Computed values

Phosphorus incorporated on the oxygen sublattice (PO) in bixbyite indium(III) oxide in Ia3̄ (charge +2, spin 1/2, about C1 symmetry, nucleus: In with 6 O at 2.10 to 2.26 Å, 3.26 Å from the atom with the most spin) was studied in HSE06 (remark: this charge is never the stable one; the isotropic part lacks core polarization), where its isotropic part of the ¹¹⁵In hyperfine interaction equals 35.1 MHz and its ¹¹⁵In anisotropic HF coupling A_aniso (A∥ = A_iso + 2A_aniso) equals 3.14 MHz.